Simulation summary

Formula	Symmetry	Case	Theory	Remark	Result
gas-phase dissociative electron attachment e⁻ + SiH3(OMe) → SiH3 + OCH3⁻	-	-	PBE0-D3(BJ)//ωB97X-D3(BJ)	not checked against measurements	thermochemical threshold at 0 K 3.02 eV
gaseous Ge(NMe2)3	-	name: tris(dimethylamido)germanium	ωB97X-D3(BJ)	-	Hirshfeld atomic charge of Ge 0.35 e; charge per NMe2 ligand (Hirshfeld) -0.12 e; Hirshfeld spin on Ge 0.52; ρ_spin(Hirshfeld) per NMe₂ ligand 0.16
amorphous InGaZnO4	-	O atom (neighbours Ga at 1.85 Å (which has 4 O), Zn at 2.11 Å (4 O), Zn at 2.14 Å (4 O), In at 2.17 Å (6 O)), defect-free, quenched sample 2	LAK ΔSCF on r2SCAN geometries	not checked against measurements; a learned potential made the glass	O 1s core-level shift (CLS) from the mean O binding energy in the pristine film 0.66 eV
CrB-type NiHf	-	r2SCAN structure, axes a < c < b	HSE06 + Boltzmann transport with a constant relaxation time	the same calculation in r2SCAN missed its lab check on Hall coefficients for a constant mean free path; a component's sign depends on the scattering that is assumed	ordinary Hall effect (OHE) coefficient in a weak a-axis magnetic field at 295 K (negative for electrons) -5.94 ×10⁻¹⁰ m³/C; initial slope dρ_H/dB of the ordinary Hall resistivity for B ∥ b at 295 K (negative if electron-like) -0.960 ×10⁻¹⁰ m³/C; R_H (ordinary, B → 0, B ∥ c, T = 295 K, negative if electron-like) -3.67 ×10⁻¹⁰ m³/C; ordinary Hall coefficient R_0 in the weak-field limit at 295 K, averaged over directions (negative for electron-like carriers) -3.52 ×10⁻¹⁰ m³/C
acetylacetone (enol) adsorbed on bare α-Al2O3(0001)	-	coverage 0.73 per nm², reacted: split into C5H7O2 (on Al) and H (on O), 1 O-H bond opened	RPBE-D3//r2SCAN+rVV10	other products may be lower	reactive adsorption energy E_ads vs. gas-phase adsorbate (more negative = stronger binding) -2.81 eV
rutile TiO₂	P4₂/mnm	nearest-neighbor Al_Ti–V_O pair, charge 0, spin 1/2, about C1 symmetry, nucleus: Ti with 6 O at 1.99 to 2.08 Å, with the most spin	HSE06	hardly checked against measurements for such a metal; much of the isotropic part may be the PAW potential's error; the orbital term is left out, and may be large	principal value of A(⁴⁷Ti) with the smallest magnitude 13.3 MHz; principal value of A(⁴⁷Ti) with the second-largest magnitude 21.5 MHz; ⁴⁷Ti principal hyperfine coupling constant (largest in magnitude) 57.9 MHz; core spin-polarisation contribution to the ⁴⁷Ti Fermi contact term 47.7 MHz
Ca/Sn co-substituted wurtzite GaN with cation-site fractions of 25% Ca and 25% Sn	-	stress-free, one quasi-random Ga24Ca12Sn12N48 cell, single domain	HSE06	not checked against measurements	stiffness tensor element c11 225 GPa; stiffness tensor element c12 106 GPa; stiffness tensor element c13 94 GPa; stiffness tensor element c33 218 GPa; stiffness tensor element c44 63 GPa
α-quartz SiO₂	-	point defect F_O, net spin 0 μB at charge +1 and 1 μB at charge 0	DD-r2SCAN + one-dimensional multiphonon theory with HSE06 coupling	one charge is never the lowest (negative U); one vibration describes it poorly; from an extrapolated curve; other routes probably dominate; near or past the s-wave limit, so it only shows fast capture; such values missed their lab check badly, and real capture can be far faster	electron-capture cross section of the +1 charge state at 300 K, direct multiphonon process 1.8e-13 cm²